Simulation summary

r²SCAN gives the Ti-Mo-Ga compound TiMo<sub>2</sub>Ga (Ama2) a size of the Ga NMR quadrupolar coupling C<sub>Q</sub> of 2.02 MHz and a highest ν<sub>NQR</sub>(Ga) of 1.02 MHz.

r²SCAN gives tetragonal CaTiO3 (I4/mcm) a size of the Ti NMR quadrupolar coupling C<sub>Q</sub> of 1.82 MHz and a highest ν<sub>NQR</sub>(Ti) of 0.390 MHz.

r²SCAN gives the ruthenium zinc silicide Ru<sub>2</sub>ZnSi<sub>2</sub> (P4/mbm) a size of the Zn NMR quadrupolar coupling C<sub>Q</sub> of 33.7 MHz, a highest ν<sub>NQR</sub>(Zn) of 10.1 MHz, a main component V<sub>zz</sub> of the EFG tensor at Si of -3.19 ×10²¹ V/m² and an EFG asymmetry parameter η at the Si site of 0.12.

r²SCAN predicts that Ca2TiTaN4 (P2/m) has a size of the Ta NMR quadrupolar coupling C<sub>Q</sub> of 430 MHz and a highest ν<sub>NQR</sub>(Ta) of 92.1 MHz.

r²SCAN predicts that the Ca-Au-Zn-Ga compound CaAu<sub>2</sub>ZnGa (I-4m2) has a size of the Zn NMR quadrupolar coupling C<sub>Q</sub> of 2.09 MHz, a highest ν<sub>NQR</sub>(Zn) of 0.628 MHz, a main component V<sub>zz</sub> of the EFG tensor at Ga of -2.76 ×10²¹ V/m², an EFG asymmetry parameter η at the Ga site of 0.00, a size of the Ga NMR quadrupolar coupling C<sub>Q</sub> of 11.4 MHz and a highest ν<sub>NQR</sub>(Ga) of 5.71 MHz.

r²SCAN gives the titanium molybdenum manganese boride TiMo<sub>3</sub>Mn<sub>2</sub>B<sub>4</sub> (Amm2) a size of the Mn NMR quadrupolar coupling C<sub>Q</sub> of 8.62 MHz and a highest ν<sub>NQR</sub>(Mn) of 2.50 MHz.

r²SCAN gives ordered Hf<sub>0.5</sub>Zr<sub>0.5</sub>TiP (I4mm) a size of the Zr NMR quadrupolar coupling C<sub>Q</sub> of 25.2 MHz, a highest ν<sub>NQR</sub>(Zr) of 7.55 MHz, a main component V<sub>zz</sub> of the EFG tensor at Ti of -2.62 ×10²¹ V/m², an EFG asymmetry parameter η at the Ti site of 0.43, a size of the Ti NMR quadrupolar coupling C<sub>Q</sub> of 15.6 MHz and a highest ν<sub>NQR</sub>(Ti) of 3.28 MHz.

r2SCAN+U predicts that BaLa2CoO5 (Immm) has a size of the La NMR quadrupolar coupling C<sub>Q</sub> of 54.1 MHz, a highest ν<sub>NQR</sub>(La) of 11.2 MHz, a main component V<sub>zz</sub> of the EFG tensor at Co of 10.6 ×10²¹ V/m², an EFG asymmetry parameter η at the Co site of 0.57, a size of the Co NMR quadrupolar coupling C<sub>Q</sub> of 108 MHz and a highest ν<sub>NQR</sub>(Co) of 22.3 MHz.

r²SCAN predicts that the Sc-Cu-In compound ScCuIn (P-62m) has a size of the In NMR quadrupolar coupling C<sub>Q</sub> of 129 MHz and a highest ν<sub>NQR</sub>(In) of 19.7 MHz.

r²SCAN predicts that CCrSi2TcY2 (Cm) has a size of the Tc NMR quadrupolar coupling C<sub>Q</sub> of 16.6 MHz, a highest ν<sub>NQR</sub>(Tc) of 2.73 MHz, a main component V<sub>zz</sub> of the EFG tensor at C of -2.88 ×10²¹ V/m² and an EFG asymmetry parameter η at the C site of 0.58.

r2SCAN+U gives the manganese gallium aluminum oxide MnGaAlO<sub>4</sub> (Cmcm) a size of the Ga NMR quadrupolar coupling C<sub>Q</sub> of 31.4 MHz, a highest ν<sub>NQR</sub>(Ga) of 16.8 MHz, a main component V<sub>zz</sub> of the EFG tensor at Al of 1.90 ×10²¹ V/m², an EFG asymmetry parameter η at the Al site of 0.54, a size of the Al NMR quadrupolar coupling C<sub>Q</sub> of 6.73 MHz and a highest ν<sub>NQR</sub>(Al) of 1.92 MHz.

r²SCAN predicts that the Ca-Sc-Mg compound CaSc<sub>2</sub>Mg (P4mm) has a size of the Mg NMR quadrupolar coupling C<sub>Q</sub> of 0.665 MHz and a highest ν<sub>NQR</sub>(Mg) of 0.200 MHz.

r²SCAN gives the Hf-Ti-Ru compound HfTi<sub>2</sub>Ru<sub>3</sub> (P4/mmm) a size of the Ti NMR quadrupolar coupling C<sub>Q</sub> of 1.61 MHz and a highest ν<sub>NQR</sub>(Ti) of 0.345 MHz.

r²SCAN predicts that ordered Zr<sub>0.5</sub>Ti<sub>0.5</sub>In (P4/mmm) has a size of the Ti NMR quadrupolar coupling C<sub>Q</sub> of 13.9 MHz, a highest ν<sub>NQR</sub>(Ti) of 2.96 MHz, a main component V<sub>zz</sub> of the EFG tensor at In of -14.1 ×10²¹ V/m², an EFG asymmetry parameter η at the In site of 0.26, a size of the In NMR quadrupolar coupling C<sub>Q</sub> of 263 MHz and a highest ν<sub>NQR</sub>(In) of 43.6 MHz.

r²SCAN predicts that the scandium zirconium phosphide ScZrP (Pnma) has a size of the Zr NMR quadrupolar coupling C<sub>Q</sub> of 12.9 MHz, a highest ν<sub>NQR</sub>(Zr) of 3.59 MHz, a main component V<sub>zz</sub> of the EFG tensor at P of 2.45 ×10²¹ V/m² and an EFG asymmetry parameter η at the P site of 0.46.

r2SCAN+U predicts that the strontium titanium oxide Sr<sub>2</sub>Ti<sub>2</sub>O<sub>5</sub> (Pbam) has a size of the Ti NMR quadrupolar coupling C<sub>Q</sub> of 15.0 MHz and a highest ν<sub>NQR</sub>(Ti) of 2.88 MHz.

r²SCAN predicts that KAsH2 (Pmmn) has a size of the As NMR quadrupolar coupling C<sub>Q</sub> of 240 MHz, a highest ν<sub>NQR</sub>(As) of 128 MHz, a main component V<sub>zz</sub> of the EFG tensor at H of 1.44 ×10²¹ V/m², an EFG asymmetry parameter η at the H site of 0.19, a size of the H NMR quadrupolar coupling C<sub>Q</sub> of 0.099 MHz and a highest ν<sub>NQR</sub>(H) of 0.079 MHz.

r2SCAN+rVV10 gives the rubidium potassium silver bromide RbKAgBr<sub>3</sub> (P2<sub>1</sub>/m) a size of the K NMR quadrupolar coupling C<sub>Q</sub> of 0.614 MHz, a highest ν<sub>NQR</sub>(K) of 0.326 MHz, a main component V<sub>zz</sub> of the EFG tensor at Ag of -2.54 ×10²¹ V/m² and an EFG asymmetry parameter η at the Ag site of 0.11.

r²SCAN predicts that RbYb(SO4)2 (P2/c) has a size of the S NMR quadrupolar coupling C<sub>Q</sub> of 4.78 MHz and a highest ν<sub>NQR</sub>(S) of 2.70 MHz.

r²SCAN predicts that NSSc<sub>4</sub>Se<sub>2</sub> (P2/m) has a size of the S NMR quadrupolar coupling C<sub>Q</sub> of 2.89 MHz and a highest ν<sub>NQR</sub>(S) of 1.65 MHz.

r²SCAN predicts that AsCsO<sub>6</sub>Te (P312) has a size of the As NMR quadrupolar coupling C<sub>Q</sub> of 7.56 MHz, a highest ν<sub>NQR</sub>(As) of 3.78 MHz, a main component V<sub>zz</sub> of the EFG tensor at Te of 4.00 ×10²¹ V/m², an EFG asymmetry parameter η at the Te site of 0.00, a main component V<sub>zz</sub> of the EFG tensor at O of 11.8 ×10²¹ V/m² and an EFG asymmetry parameter η at the O site of 0.95.

r²SCAN gives the Eu-Pd-In compound EuPd<sub>2</sub>In<sub>7</sub> (I4/mmm) a size of the Pd NMR quadrupolar coupling C<sub>Q</sub> of 34.3 MHz and a highest ν<sub>NQR</sub>(Pd) of 10.3 MHz.

r²SCAN predicts that ordered Ba<sub>0.5</sub>Ca<sub>0.5</sub>AuAl (P-3m1) has a size of the Ca NMR quadrupolar coupling C<sub>Q</sub> of 0.741 MHz, a highest ν<sub>NQR</sub>(Ca) of 0.159 MHz, a main component V<sub>zz</sub> of the EFG tensor at Al of 3.49 ×10²¹ V/m², an EFG asymmetry parameter η at the Al site of 0.00, a size of the Al NMR quadrupolar coupling C<sub>Q</sub> of 12.4 MHz and a highest ν<sub>NQR</sub>(Al) of 3.71 MHz.

r²SCAN predicts that the Ni-Zn compound Ni<sub>4</sub>Zn (I4/m) has a size of the Zn NMR quadrupolar coupling C<sub>Q</sub> of 0.719 MHz and a highest ν<sub>NQR</sub>(Zn) of 0.216 MHz.